Computed values

When GdCu2O4 [I41/a] is calculated with PBEsol+DMFT, the largest lasting moment of a d shell in the paramagnet is 0.319 μB and the largest instantaneous moment of a d shell is 0.863 μB.